DFT results

transition-state theory on HSE06-D3(BJ)//r²SCAN+rVV10 predicts that bis(cyclopentadienyl)dihydridomolybdenum adsorbed on a full inhibitor layer of acetylacetone (enol) (bound by Hacac + NH2* → C5H7O2* + NH3; 3.4 per nm²) on amorphous Si3N4 with surface densities of 4.3 NH2 and 4.3 NH per nm² (1.16 nm² cell, gas at 10 Pa) (remark: not checked against measurements; one patch of a glass that a learned potential made; the slab has a lower form; with estimated vibrations) has a log10 of the equilibrium site occupancy (fraction of sites) by the intact molecule at 250 °C, neglecting reactions of -7.2.

PBEsol predicts that anatase TiO2 with 2 Al for Ti and 1 O vacancy in 12 formula units (one quasi-random cell, stress-free, space group P1, the ideal anatase cell's axes a ≤ b) (remark: not checked against measurements; an anion lies between two sites, so this means little; includes local shifts around the defects) has a mean Ti polar displacement ⟨ua⟩ of 0.000 angstrom, an average polar shift of Ti in the b direction of 0.007 angstrom, an avg. Ti polar shift ∥ c of 0.033 angstrom and a point-charge polarization with formal ionic charges of 9.1 μC cm⁻².

RPBE + a Boltzmann size-effect model gives CuS2 (Pnnm) (averaged over orientations, single crystal with fully diffuse surfaces) (remark: not checked against measurements; its bulk resistivity comes from a calculation that missed its lab check) an electrical resistivity as a 5 nm thin film at 295 K of 43.4 μΩ-cm, an electrical resistivity as a 10 nm thin film at 295 K of 36.5 μΩ-cm, an electrical resistivity as a 20 nm thin film at 295 K of 33.1 μΩ-cm and an electrical resistivity as a 50 nm thin film at 295 K of 31.3 μΩ-cm.

transition-state theory on optB88-vdW//r²SCAN+rVV10 gives the reaction Ru(PhEt)(Et-chd) → Ru(PhEt)* + Et-chd* (Ru(PhEt)(Et-chd) = (1-ethyl-1,4-cyclohexadiene)(ethylbenzene)ruthenium) at a full inhibitor layer of acetic acid (bound by AcOH → C2H3O2* + ½ H2; 5.6 per nm²), less one molecule per cell, on TiN(100) (clean surface) (1.78 nm² cell, gas at 10 Pa) (remark: not checked against measurements; a by-product's leaving isn't counted; a spectator ligand has slipped on or left its metal; from a constrained structure, not a true saddle; with estimated vibrations) a log10 of the site-normalized net reaction rate in s⁻¹ at 150 °C, with competing channels neglected of -23.4, a log10 of the site-normalized net reaction rate in s⁻¹ at 250 °C, with competing channels neglected of -19.0 and a log10 of the site-normalized net reaction rate in s⁻¹ at 350 °C, with competing channels neglected of -16.2.

PBEsol predicts that S substituting for Si at the Σ9 (221)[1-10] symmetric tilt grain boundary in fluorite CoSi2 (one solute atom per 1.27 nm²) (remark: not checked against measurements) has a solute segregation energy to the energetically preferred site from a substitutional site in bulk CoSi2 (negative if bound) of -0.72 eV.

HSE06 predicts that the hydrogen interstitial in HfZrO4 (Pc) (polar orthorhombic phase, Hf and Zr in alternate (001) planes, charge 0, spin 1/2, about C1 symmetry, nucleus: Zr with 7 O at 2.05 to 2.25 Å, 3.53 Å from the atom with the most spin) (remark: hardly checked against measurements for such a metal; this charge is never the stable one; much of the isotropic part may be the PAW potential's error; the isotropic part is numerically unsure by about 3 MHz; the orbital term is left out, and may be large; the isotropic part lacks core polarization) has a ⁹¹Zr isotropic hyperfine coupling constant of -12.4 MHz.

r²SCAN ΔSCF on r²SCAN+rVV10 geometries gives a surface Ru atom (bonded to O and 9 Ru, and to N of the adsorbate; 1.1 Å below the adsorbate-free surface's top heavy atom; one of 2 alike) beside adsorbed atomic N on Ru(0001), with a quarter layer of O in hcp hollows (2×2) (coverage 0.99 per nm²) an EB(Ru 3d5/2) (EF = 0, calibrated to one experimental line) of 280.28 eV, a Ru 3d5/2 chemical shift referenced to the substrate's own Ru 3d5/2 line of 0.28 eV, an initial-state contribution to the Ru 3d5/2 core-level shift relative to the substrate peak of 0.35 eV and a final-state term of ΔEB(Ru 3d5/2) relative to the substrate peak of -0.07 eV.

HSE06+D3(BJ) gives a Se vacancy near the interface of h-BN on monolayer WSe2 (1.6 Å into the monolayer WSe2 from interface 2, at a site bonded to 3 W) (remark: one site in one model; includes a wider rearrangement of the stack; not converged with the cell's size; this method missed its lab check) an effective correlation energy U_eff at charge state -1 of 0.73 eV.

ωB97M-V/SMD//B3LYP-D4 predicts that the H2SO4-aided reaction of Si(OH)3-N(SiH3)2 (SiN cluster model) with liquid water to break the Si-N bond (3 further explicit waters, etchant at 1 mol/L, its parts already together, associative path) (remark: this method missed its lab check; ωB97M-V's Si-N barriers are far below those from measured etch rates) has an effective activation Gibbs energy at 25 °C (maximum rise above the lowest preceding minimum, reactants included) of 48.3 kJ mol⁻¹ and a per-bond log10 TST rate (rate in s⁻¹) for 1 M preassociated etchant at T = 25 °C of 4.3.

LAK ΔSCF on r²SCAN geometries gives an In atom (with a share of the trapped electrons; neighbours O at 2.17, 2.23, 2.29 and 2.30 Å; nearest metal Zn at 3.01 Å; 4.04 Å from the defect) at interstitial H (charge -1; as a hydroxyl; nearest metals Ga at 2.3 Å, Zn at 2.4 Å, Zn at 2.7 Å, Ga at 2.8 Å and In at 2.9 Å) in InGaZnO4 in a low-density amorphous state at 5.53 g/cm³ (remark: not checked against measurements; a learned potential made the glass; metals trap two of the electrons, and in HSE06 such forms are almost never as stable as charge +1; without the cell's charged background, about 0.2 eV higher per unit of positive charge) an In 3d BE shift vs. mean In BE of the defect-free film of -0.18 eV.

HISS gives a silver atom occupying a hafnium lattice site in monoclinic HfO2 (net spin 1 μB at charge +2 and 0 μB at charge +1, in a metastable form at charge +1) (remark: the host itself traps this carrier about as well; this method missed its lab check) a (+2/+1) double donor level above the valence band of 0.73 eV and a (+2/+1) double donor level below the conduction band of 5.85 eV.

HSE06 on r²SCAN geometries predicts that an O atom (bonded to 2 Ga and 1 Zn; 3.78 Å from the defect) at interstitial H (charge +1; as a hydroxyl; nearest metals Ga at 2.5 Å, Ga at 2.5 Å, Zn at 2.6 Å, Zn at 2.9 Å and Ga at 3.1 Å) in Ga-Zn-O in the amorphous phase (Ga:Zn at. ratio 5:1) (remark: such values missed their lab check; a learned potential made the glass) has a ¹⁷O quadrupole coupling C_Q (eQV_zz/h) of 5.55 MHz.

r2SCAN predicts that cleavage on the (110) plane of Si (Fd-3m) (cut between atomic planes 1.92 Å apart) has a dangling-bond density of the as-cut surface of 9.6 per nm² and a longitudinal stiffness coefficient C_nnnn along the plane normal n of 198 GPa.

harmonic transition-state theory on optB88-vdW//rev-vdW-DF2 gives the reaction Al(C2H5)3* → Al(C2H5)2* + C2H5* on Al-terminated RuAl(100) precovered with 15.8 O per nm² (1.07 nm² cell) (remark: the same calculation in rev-vdW-DF2 missed its lab check on clean surfaces' barriers; the surface itself rearranges; may include a further rebuilding of the surface; may be too fast, as any rise to the separated fragments isn't counted) a log10(sr) at 300 °C, with sr the reactive sticking coefficient without blocking by the layer of 0.0.

ωB97M-V/SMD//B3LYP-D4 gives aq. H2O2 oxidation of SiH2(GeH3)-GeH3 (Si-Ge bond, SiGe cluster model) (3 further explicit waters, etchant at 1 mol/L, multistep oxidation) (remark: this method missed its lab check) a ΔGRC relative to isolated reactants (T = 25 °C) of 30.6 kJ mol⁻¹, a G(adduct intermediate) − G(separated reactants) at 25 °C of 106.2 kJ mol⁻¹, a ΔG‡ of TS2 measured from the separated reactants at 25 °C (Ge–O formation with Si–Ge and O–O scission and H transfer) of 129.0 kJ mol⁻¹ and a ΔG(separated reactants → product complex) at 25 °C of -393.2 kJ mol⁻¹.

HSE06 (partly with r²SCAN force constants) + T-matrix and Boltzmann transport predicts that a nitrogen atom occupying a carbon lattice site in 3C-SiC (F-43m) (charge +1, no free-carrier scattering, 1e20 defects/cm³) (remark: the same calculation in r2SCAN missed its lab check on dopants that give free carriers; the change in the bonds probably reaches beyond the atoms calculated) has an average phonon-defect relaxation rate 1/τ at 2 THz, mass mismatch only of 0.00033 ns⁻¹, an average phonon-defect relaxation rate 1/τ at 3 THz, mass mismatch only of 0.0017 ns⁻¹, an average phonon-defect relaxation rate 1/τ at 4 THz, mass mismatch only of 0.0058 ns⁻¹, an average phonon-defect relaxation rate 1/τ at 6 THz, mass mismatch only of 0.035 ns⁻¹, an average phonon-defect relaxation rate 1/τ at 8 THz, mass mismatch only of 0.16 ns⁻¹ and an average phonon-defect relaxation rate 1/τ at 12 THz, mass mismatch only of 0.23 ns⁻¹.

r²SCAN+rVV10 gives the reaction Si-CH3 + NH3 → Si-NH2 + CH4 of one molecule with one Si-CH3 bond in hydrogenated amorphous silicon carbide (SiC:H) with 42% H (modelled as Si40C44H60) (at one 1.85 Å bond picked for a low transition state, with the attacked Si bonded to 4 C, and the leaving C to 3 H and 1 Si at angles of 105°, 111° and 116° to the bond, at the transition state) (remark: the glass is a bond-switching model) a QTAIM charge of the attacked Si center of 2.76 e, a q_Bader(leaving C) of -0.41 e, a QTAIM charge of the molecule's N atom of -1.49 e and a partial charge (Bader) on the transferred H of 0.49 e.

LAK + Landauer transport gives N at the Σ5 (310)[001] symmetric tilt grain boundary of Ir (fcc) (interstitial, 1.07 solute atoms per nm²) (remark: the same calculation in r2SCAN missed its lab check on pure metals' clean boundaries; may not be converged) an added area-specific resistance vs. the undoped boundary of 0.006 fΩ m², a specific resistance (resistance × area) of 0.826 fΩ m², a mean probability of electron backscattering at the interface of 62.4 % and a ballistic Landauer conductance per unit area of 0.7561 ×10¹⁵ S/m².

r2SCAN gives an O atom (bonded to 2 In, 1 Ga and 1 Zn; 3.02 Å from the defect) at an O vacancy (charge 0; the missing O was bonded to 1 In, 2 Ga and 1 Zn; nearest metals Ga at 1.5 Å, In at 1.9 Å, Zn at 2.0 Å, Ga at 2.4 Å and In at 3.2 Å) in amorphous In-Ga-Zn-O (In:Ga:Zn = 2:1:3) (remark: such values missed their lab check; a learned potential made the glass) a ¹⁷O quadrupole coupling C_Q (eQV_zz/h) of 2.75 MHz and an electric field gradient asymmetry parameter of 0.72.

HSE06-D3(BJ)//r²SCAN+rVV10 gives an inhibitor layer of octylphosphonic acid (bound by OctPO3H2 + OH* → PC8H18O3* + H2O) on methylated amorphous SiO2 with 2.8 Si-CH3/nm² and 1.4 OH/nm² (model of SiOCH) (1.45 nm² cell) (remark: r2SCAN+rVV10 missed its lab check on layers' densities and losses; another form might fill its gaps; one patch of a glass that a learned potential made; the slab may have a lower form) a differential adsorption reaction energy per molecule, 0 → 0.7 molecules/nm² (negative = exothermic) of -0.81 eV and a differential adsorption reaction energy per molecule, 0.7 → 1.4 molecules/nm² (negative = exothermic) of 0.09 eV.

PBE0-D3(BJ)//ωB97X-D3(BJ) predicts that gaseous C6F5⁺ (singlet, cation of: pentafluorophenyl radical) (remark: a ground state's spin is unsure) has a singlet–triplet electronic energy gap (ET − ES) of 0.02 eV.

r²SCAN+rVV10 on rescaled rev-vdW-DF2 geometries predicts that subsurface nitrogen occupying an interstitial position in Si-terminated tetragonal MoSi2(112) (1.2 N atoms/nm², most stable site 2.15 to 4.3 Å deep) (remark: the same calculation in rev-vdW-DF2 missed its lab check on pure metals) has an E_abs = E(host + N) − E(host) − [E(NH3, gas) − 3/2 E(H2, gas)] of 3.09 eV and an E_rel with respect to N_ads of 3.11 eV.

transition-state theory on optB88-vdW//r²SCAN+rVV10 predicts that the reaction O-H* + MoCl5 → O-MoCl4* + HCl at a full inhibitor layer of (dimethylamino)trimethylsilane (bound by SiMe3(NMe2) + H* → SiC3H9* + C2H7N; 2.5 per nm²) on amorphous Si2N2O with 1.7 NH2, 3.4 OH and 3.4 NH per nm² (1.18 nm² cell, gas at 10 Pa) (remark: not checked against measurements; its edge-sharing tetrahedra may be unusually reactive; one patch of a glass that a learned potential made; the slab has a lower form; with estimated vibrations) has a log10 of the rate constant from the adsorbed state in s⁻¹ at 400 °C of -6.2.

transition-state theory on optB88-vdW//r²SCAN+rVV10 (no better than guessing on published processes) predicts that the initial uptake of MoOCl4 after the inhibitor butanal (100 Pa; a full layer wherever it stays) on bare TiN(100) versus amorphous SiO2 with 4.1 OH per nm² (precursor at 10 Pa) (remark: r2SCAN+rVV10 missed its lab check on sticking probabilities; first steps on ideal surfaces, not a film's selectivity; one patch of a glass that a learned potential made; the limits are for a further step that takes 1 s or no time; the slab has a lower form; this approach missed its lab check on selectivity) has a lower limit of log10 of the uptake rate on TiN(100) over that on SiO2 at 250 °C of -10.6, a lower limit of log10 of the uptake rate on TiN(100) over that on SiO2 at 400 °C of -11.4, a lower limit of log10 of the uptake rate on TiN(100) over that on SiO2 at 550 °C of -11.9, an upper bound of the log10 uptake-rate ratio of TiN(100) to SiO2 at 250 °C of 1.1, an upper bound of the log10 uptake-rate ratio of TiN(100) to SiO2 at 400 °C of 1.5 and an upper bound of the log10 uptake-rate ratio of TiN(100) to SiO2 at 550 °C of 1.3.

HSE06 ΔSCF on r²SCAN+rVV10 geometries gives a C atom (in C12H33HfN4; bonded to 3 H and C; 3.8 Å above the adsorbate-free surface's top heavy atom; one of 3 alike) of reacted Hf(NEtMe)4 (turned into C12H33HfN4 (with H from the slab, on O)) on amorphous Al2O3 with 7.2 OH per nm² (coverage 0.45 per nm²) (remark: not checked against measurements; one small patch, and a learned potential made the glass; the surface is metastable, as it has a lower form; other products may be lower) a C 1s core-level shift vs. C bound to 3 H and another C in gas-phase TEMAH of 0.00 eV.

r²SCAN+rVV10//rev-vdW-DF2 predicts that O* on Rh(211) (remark: the same calculation in rev-vdW-DF2 missed its lab check; the slab's lower magnetic state isn't used) has an E_f (vs. H2O(g), H2(g)) of 0.11 eV.

scalar-relativistic r²SCAN predicts that an isolated neutral P–I atom pair (lowest electronic state found) has a HOMO level at 0.25 Å separation of -2.81 eV, a HOMO level at 0.3 Å separation of -2.90 eV, a HOMO level at 0.35 Å separation of -2.14 eV, a HOMO level at 0.4 Å separation of -1.29 eV, a HOMO level at 0.45 Å separation of -2.13 eV and a HOMO level at 0.5 Å separation of -3.15 eV.

r2SCAN gives an In atom (neighbours O at 2.09, 2.09, 2.16 and 2.24 Å; H at 2.23 Å; nearest metal Ga at 2.83 Å; 2.1 Å from the defect) at an O vacancy holding one H (charge 0; as H on metal; the missing O was bonded to 2 In, 1 Ga and 1 Zn; nearest metals In at 2.0 Å, In at 2.1 Å, In at 2.5 Å, Zn at 2.6 Å and Ga at 3.2 Å) in amorphous In-Ga-Zn-O (In:Ga:Zn = 3:1:1) (remark: not checked against measurements; a learned potential made the glass; this method's Ga and In couplings were 30 to 70% too small in two measured radicals; the isotropic part lacks core polarization; this form is never the stable one in HSE06) a ¹¹⁵In Fermi contact hyperfine coupling of 1328 MHz, a weakest principal hyperfine coupling to the indium-115 nucleus of 1283 MHz, a principal ¹¹⁵In hyperfine coupling constant of intermediate magnitude of 1286 MHz and a largest-magnitude principal value of the ¹¹⁵In hyperfine tensor of 1415 MHz.

PBE0-D3(BJ)//ωB97X-D3(BJ) predicts that the gas-phase ion-pair formation e⁻ + Rh(hfac) → Rh⁺ + hfac⁻ + e⁻ (hfac: hexafluoroacetylacetonato) (remark: not checked against measurements; a ground state's spin is unsure; an atom's spin-orbit lowering may be too small) has a thermochemical threshold Eth(0 K) of 7.19 eV.

LAK on r²SCAN geometries gives an O atom (bonded to 2 Ga and 1 Zn; 3.32 Å from the defect) at an O vacancy (charge +2; the missing O was bonded to 2 Ga and 2 Zn; nearest metals Zn at 1.6 Å, Zn at 2.1 Å, Ga at 2.4 Å, Ga at 2.9 Å and Zn at 3.1 Å) in Ga-Zn-O in the amorphous phase (Ga:Zn at. ratio 1:2) (remark: such values missed their lab check; a learned potential made the glass; includes a lasting rearrangement of the glass) a ¹⁷O quadrupole coupling C_Q (eQV_zz/h) of 5.38 MHz.

DD-PBE0 gives an interstitial O2 molecule in amorphous In-Ga-Zn oxide (In:Ga:Zn = 1:2:1) (at a site beside a void where it rests at charge 0 as a triplet O2 molecule, with O bonded to no metal, and O bonded to no metal, Fermi level at the conduction band minimum, against O2 gas) (remark: a learned potential made the glass; not checked against measurements, and a related check on crystals missed; without dispersion; one site in one model) a formation energy of the defect in the 0 charge state of 0.81 eV and a formation energy of the defect in the -1 charge state of -0.40 eV.

PBE0-D3(BJ)/SMD//B3LYP-D4 with no outer waters predicts that the aqueous conversion of [Ga(C6H5O7)(H2O)3] (octahedral, singlet, ligand bound by 1 alcohol O and 2 carboxyl O, protonated at carboxyl O) to [Ga(C6H6O7)(OH)(H2O)] (trigonal bipyramidal, singlet, ligand bound by 1 alcohol OH and 2 carboxyl O, protonated at carboxyl O and coordinated alcohol O) (balanced by liquid water; ligand, in any protonation state: citrate) (remark: not checked against measurements) has a standard ΔG at 25 °C of 18.4 kJ mol⁻¹.